DFT results

HSE06 with spin–orbit coupling gives p-type carriers in Na₂PdSe₂O₈ in P1̄, no. 2 (remark: The holes are so heavy that they may hop rather than move in bands, which the calculation assumes) a thermoelectric power at 600 K and a carrier density of 1e+18 cm⁻³ of 805 μV K⁻¹, a thermoelectric power at 600 K and a carrier density of 1e+19 cm⁻³ of 607 μV K⁻¹, a thermoelectric power at 600 K and a carrier density of 1e+20 cm⁻³ of 408 μV K⁻¹ and a thermoelectric power at 600 K and a carrier density of 1e+21 cm⁻³ of 203 μV K⁻¹.
r2SCAN with spin–orbit coupling gives p-type carriers in beta-Al₂Ca₃N₄ a thermoelectric power at 600 K and a carrier density of 1e+18 cm⁻³ of 675 μV K⁻¹, a thermoelectric power at 600 K and a carrier density of 1e+19 cm⁻³ of 477 μV K⁻¹, a thermoelectric power at 600 K and a carrier density of 1e+20 cm⁻³ of 284 μV K⁻¹ and a thermoelectric power at 600 K and a carrier density of 1e+21 cm⁻³ of 119 μV K⁻¹.
r2SCAN with spin–orbit coupling gives mobile electrons in GaInO₃ in R3̄, no. 148 a thermoelectric power at 600 K and a carrier density of 1e+18 cm⁻³ of -388 μV K⁻¹, a thermoelectric power at 600 K and a carrier density of 1e+19 cm⁻³ of -199 μV K⁻¹ and a thermoelectric power at 600 K and a carrier density of 1e+20 cm⁻³ of -64 μV K⁻¹.
r2SCAN with spin–orbit coupling gives mobile electrons in SnCdLi₂ in F4̄3m, no. 216 (remark: The undoped crystal's own electrons and holes change the coefficient by 10 μV/K or more up to 10²⁰ per cm³ at 300 K, up to 10²⁰ at 600 K and up to 10²¹ at 900 K, and the second set's often at heavier doping and lower temperature too. Those values, of which some even have their sign reversed, hang on the overlap, and on giving electrons and holes the same relaxation time. r2SCAN can close a real gap. HSE06 gives these bands no gap) a thermoelectric power at 600 K and a carrier density of 1e+18 cm⁻³ of 33 μV K⁻¹, a thermoelectric power at 600 K and a carrier density of 1e+19 cm⁻³ of 29 μV K⁻¹, a thermoelectric power at 600 K and a carrier density of 1e+20 cm⁻³ of -11 μV K⁻¹ and a thermoelectric power at 600 K and a carrier density of 1e+21 cm⁻³ of -110 μV K⁻¹.